First-principles data

With r2SCAN+rVV10, we obtain for diphosphorus trioxide [#14] a crystallographic density D<sub>x</sub> of 2.56 g cm⁻³ and an E<sub>coh</sub> per atom of 4.78 eV atom⁻¹. When P4O6 (P21/m) is measured, the density is 2.135 g/cm³ (294 K, dilatometry) and the cohesive energy is 4393.7 kJ/mol (enthalpy of atomisation at 298.15 K).
Calculations on ErNiZnSi<sub>2</sub> [#65] with DFT (r2SCAN) yield a crystallographic density D<sub>x</sub> of 6.97 g cm⁻³, an energy relative to the most stable decomposition products of 173 meV atom⁻¹ and a D(E<sub>F</sub>) of 0.42 per eV per atom.
Calculations on Ac<sub>2</sub>Ge<sub>2</sub>O<sub>7</sub> [#227] with DFT (r2SCAN) yield a crystallographic density D<sub>x</sub> of 8.14 g cm⁻³, an energy relative to the most stable decomposition products of 265 meV atom⁻¹ and an E<sub>coh</sub> per atom of 5.71 eV atom⁻¹.
With DFT (r2SCAN), we obtain for Ag3HgNbO4 [P1] a crystallographic density D<sub>x</sub> of 7.75 g cm⁻³ and an E<sub>coh</sub> per atom of 4.21 eV atom⁻¹.
With DFT-PBEsol, we obtain for Sc<sub>2</sub>InC MAX phase a crystallographic density D<sub>x</sub> of 4.98 g cm⁻³, an energy relative to the most stable decomposition products of 23 meV atom⁻¹ and a D(E<sub>F</sub>) of 0.47 per eV per atom.
Calculations on Nd<sub>14</sub>Cu<sub>2</sub>P<sub>6</sub>S<sub>7</sub> [#166] with DFT (r2SCAN) yield a crystallographic density D<sub>x</sub> of 6.02 g cm⁻³, an energy relative to the most stable decomposition products of 6 meV atom⁻¹ and a D(E<sub>F</sub>) of 0.37 per eV per atom.
With DFT (r2SCAN), we obtain for TiNbVO<sub>6</sub> [#12] a crystallographic density D<sub>x</sub> of 4.28 g cm⁻³, an energy relative to the most stable decomposition products of 4 meV atom⁻¹ and an E<sub>coh</sub> per atom of 6.62 eV atom⁻¹.
Calculations on LiMgAlF<sub>6</sub> [#150] with DFT (r2SCAN) yield a crystallographic density D<sub>x</sub> of 3.19 g cm⁻³, an energy relative to the most stable decomposition products of -12 meV atom⁻¹ and an E<sub>coh</sub> per atom of 5.08 eV atom⁻¹.
Calculations on Mo<sub>8</sub>Si<sub>15</sub> [#139] with DFT (r2SCAN) yield a crystallographic density D<sub>x</sub> of 6.40 g cm⁻³, an energy relative to the most stable decomposition products of 44 meV atom⁻¹, an E<sub>coh</sub> per atom of 5.43 eV atom⁻¹ and a D(E<sub>F</sub>) of 0.17 per eV per atom.
With r2SCAN+rVV10, we obtain for Au<sub>3</sub>NbTe<sub>4</sub> [#3] a crystallographic density D<sub>x</sub> of 8.07 g cm⁻³, an energy relative to the most stable decomposition products of 173 meV atom⁻¹, an E<sub>coh</sub> per atom of 3.60 eV atom⁻¹ and a D(E<sub>F</sub>) of 0.18 per eV per atom.
With r2SCAN+U, we obtain for Ba2CuO3 [Cmcm] a crystallographic density D<sub>x</sub> of 6.29 g cm⁻³ and an energy relative to the most stable decomposition products of 70 meV atom⁻¹.
Calculations on Sb<sub>6</sub>Te<sub>13</sub> [#164] with rev-vdW-DF2 yield a crystallographic density D<sub>x</sub> of 6.34 g cm⁻³, an energy relative to the most stable decomposition products of 40 meV atom⁻¹ and a D(E<sub>F</sub>) of 0.23 per eV per atom.
Calculations on CsCl-type LiPb with DFT (r2SCAN) yield a crystallographic density D<sub>x</sub> of 8.01 g cm⁻³, an energy relative to the most stable decomposition products of -27 meV atom⁻¹, an E<sub>coh</sub> per atom of 2.52 eV atom⁻¹ and a D(E<sub>F</sub>) of 0.32 per eV per atom.
Calculations on SnB2O3F2 [P31m] with rev-vdW-DF2 yield a crystallographic density D<sub>x</sub> of 4.47 g cm⁻³ and an energy relative to the most stable decomposition products of -22 meV atom⁻¹.
Calculations on Mo<sub>2</sub>Si<sub>2</sub>O<sub>7</sub> [#12] with r2SCAN+U yield a crystallographic density D<sub>x</sub> of 4.61 g cm⁻³ and an energy relative to the most stable decomposition products of 24 meV atom⁻¹.
Calculations on NiIr2 [Pnma] with DFT (r2SCAN) yield a crystallographic density D<sub>x</sub> of 18.63 g cm⁻³, an energy relative to the most stable decomposition products of 71 meV atom⁻¹, an E<sub>coh</sub> per atom of 6.24 eV atom⁻¹ and a D(E<sub>F</sub>) of 1.13 per eV per atom.